First-principles data

the first-order saddle point along the gas-phase oxidative-addition pathway from PtCl2(CO)2 + PH3 to PtH(PH2)Cl2(CO)2 (singlet path) was studied in ωB97X-D3(BJ), where its length of the P-H bond being cleaved equals 1.63 Å, its Mayer bond order of the scissile phosphorus–hydrogen bond equals 0.62, its bond-forming Pt···P distance equals 2.52 Å, its Pt–P Mayer bond order (forming bond) equals 0.43, its bond-forming Pt···H distance equals 1.74 Å and its Pt–H Mayer bond order (forming bond) equals 0.34.